Simulation summary

| formula | symmetry | theory | mean free path of electrons at 300 K in r2SCAN [nm] |
|---|---|---|---|
| Cu2 Ni1 Zn1 | P4/mmm | phonons alone in r2SCAN, at 300 K | 29.5 |
| La1 Zn2 | Imma | phonons alone in r2SCAN, at 300 K | 1.9 |
| As2 Ni1 Sm2 | P63/mmc | phonons alone in r2SCAN, at 300 K | 8.2 |
| Cu5 Ni5 Y2 | Pmmm | phonons alone in r2SCAN, at 300 K | 9.1 |
| Sc5Ge3 | P63/mcm | phonons alone in r2SCAN, at 300 K | 4.5 |
| MoSi2-type Ti2Zn | I4/mmm | phonons alone in r2SCAN, at 300 K | 2.7 |
| NiPd2Te2 | Ibam | phonons alone in r2SCAN, at 300 K | 5.1 |
| Ge1 Rh1 Sr2 | R3m | phonons alone in r2SCAN, at 300 K | 5.2 |
| Al1 C2 Nb3 | P63/mmc | phonons alone in r2SCAN, at 300 K | 6.3 |
| Au6 Ba12 Pt1 | R-3 | phonons alone in r2SCAN, at 300 K | 3.1 |
| C4 Hf1 Ta3 | Pm-3m | phonons alone in r2SCAN, at 300 K | 4.5 |
| TiAl2 | I41/amd | phonons alone in r2SCAN, at 300 K | 13.1 |